lithium iridium silicide Li₂IrSi₃ (P6₃/mmc), (10-10)-oriented surface, slab thickness = 12.9 Å by vdW-DF2 => work function 3.96 eV
Co₅Ni₂ intermetallic (C2/m), (001)-oriented surface, slab thickness = 16.2 Å by hybrid DFT (HSE06) (remark: doubtful) => work function 4.21 eV
zirconium germanide Zr₂Ge (I4/mcm), (101)-oriented surface, slab thickness = 10.4 Å by hybrid DFT (HSE06) => work function 3.37 eV
Ca₅Mg intermetallic (P-6m2), (11-20)-oriented surface, slab thickness = 3.8 Å by DFT (r2SCAN) => work function 2.79 eV